crystal	theory	interface energy per unit area [J m-2]
ErSb on InGaP2(110)	r2SCAN meta-GGA	0.34
AlP(001)/NiSi interface	r2SCAN meta-GGA	1.46